Computed values

Ag2CaO4 in I4_1/a, tetragonal (temperature: 300, mass of: Ca, mass: 200.6) was studied in Boltzmann equation in r2SCAN+U, with Ca's mass set to 200.6, where its share of the lattice thermal conductivity that is tunnelling between modes at 300 K by the Boltzmann equation in r2SCAN+U, with one element's mass changed equals 2.87 %, its share of the heat-carrying phonons' scattering that is by four-phonon collisions at 300 K by the Boltzmann equation in r2SCAN+U, with one element's mass changed equals 4.7 %, its free path beyond which half of the heat is carried at 300 K by the Boltzmann equation in r2SCAN+U, with one element's mass changed equals 78.1 nm, its lattice thermal conductivity along a at 300 K by the Boltzmann equation in r2SCAN+U, with one element's mass changed equals 7.76 W/(m K), its lattice thermal conductivity along b at 300 K by the Boltzmann equation in r2SCAN+U, with one element's mass changed equals 7.76 W/(m K) and its lattice thermal conductivity along c at 300 K by the Boltzmann equation in r2SCAN+U, with one element's mass changed equals 8.63 W/(m K).

wolframite-type WMgO4 (temperature: 300, mass of: Mg, mass: 65.4) was studied in Boltzmann equation in r2SCAN+U, with Mg's mass set to 65.4, where its share of the lattice thermal conductivity that is tunnelling between modes at 300 K by the Boltzmann equation in r2SCAN+U, with one element's mass changed equals 4.00 %, its share of the heat-carrying phonons' scattering that is by four-phonon collisions at 300 K by the Boltzmann equation in r2SCAN+U, with one element's mass changed equals 4.0 %, its free path beyond which half of the heat is carried at 300 K by the Boltzmann equation in r2SCAN+U, with one element's mass changed equals 28.0 nm, its lattice thermal conductivity along a at 300 K by the Boltzmann equation in r2SCAN+U, with one element's mass changed equals 6.78 W/(m K), its lattice thermal conductivity along b at 300 K by the Boltzmann equation in r2SCAN+U, with one element's mass changed equals 5.11 W/(m K) and its lattice thermal conductivity along c at 300 K by the Boltzmann equation in r2SCAN+U, with one element's mass changed equals 10.00 W/(m K).

MgCa2Cl6 in C2/m, monoclinic (temperature: 300, mass of: Cl, mass: 79.9) was studied in Boltzmann equation in r2SCAN+U+rVV10, with Cl's mass set to 79.9, where its share of the lattice thermal conductivity that is tunnelling between modes at 300 K by the Boltzmann equation in r2SCAN+U, with one element's mass changed equals 10.00 %, its share of the heat-carrying phonons' scattering that is by four-phonon collisions at 300 K by the Boltzmann equation in r2SCAN+U, with one element's mass changed equals 18.0 %, its free path beyond which half of the heat is carried at 300 K by the Boltzmann equation in r2SCAN+U, with one element's mass changed equals 14.0 nm, its lattice thermal conductivity along a at 300 K by the Boltzmann equation in r2SCAN+U, with one element's mass changed equals 1.31 W/(m K), its lattice thermal conductivity along b at 300 K by the Boltzmann equation in r2SCAN+U, with one element's mass changed equals 2.18 W/(m K) and its lattice thermal conductivity along c at 300 K by the Boltzmann equation in r2SCAN+U, with one element's mass changed equals 1.25 W/(m K).

NiBaTeO6 in P312, trigonal (temperature: 300, mass of: Ba, mass: 40.0) was studied in Boltzmann equation in r2SCAN+U, with Ba's mass set to 40, where its share of the lattice thermal conductivity that is tunnelling between modes at 300 K by the Boltzmann equation in r2SCAN+U, with one element's mass changed equals 1.19 %, its share of the heat-carrying phonons' scattering that is by four-phonon collisions at 300 K by the Boltzmann equation in r2SCAN+U, with one element's mass changed equals 3.9 %, its free path beyond which half of the heat is carried at 300 K by the Boltzmann equation in r2SCAN+U, with one element's mass changed equals 40.8 nm, its lattice thermal conductivity along a at 300 K by the Boltzmann equation in r2SCAN+U, with one element's mass changed equals 14.30 W/(m K), its lattice thermal conductivity along b at 300 K by the Boltzmann equation in r2SCAN+U, with one element's mass changed equals 14.30 W/(m K) and its lattice thermal conductivity along c at 300 K by the Boltzmann equation in r2SCAN+U, with one element's mass changed equals 5.48 W/(m K).

W3TeO12 in P1 (temperature: 300, mass of: O, mass: 48.0) was studied in Boltzmann equation in r2SCAN+U, with O's mass set to 48, where its share of the lattice thermal conductivity that is tunnelling between modes at 300 K by the Boltzmann equation in r2SCAN+U, with one element's mass changed equals 7.03 %, its share of the heat-carrying phonons' scattering that is by four-phonon collisions at 300 K by the Boltzmann equation in r2SCAN+U, with one element's mass changed equals 5.2 %, its free path beyond which half of the heat is carried at 300 K by the Boltzmann equation in r2SCAN+U, with one element's mass changed equals 15.7 nm, its lattice thermal conductivity along a at 300 K by the Boltzmann equation in r2SCAN+U, with one element's mass changed equals 6.07 W/(m K), its lattice thermal conductivity along b at 300 K by the Boltzmann equation in r2SCAN+U, with one element's mass changed equals 6.77 W/(m K) and its lattice thermal conductivity along c at 300 K by the Boltzmann equation in r2SCAN+U, with one element's mass changed equals 5.71 W/(m K).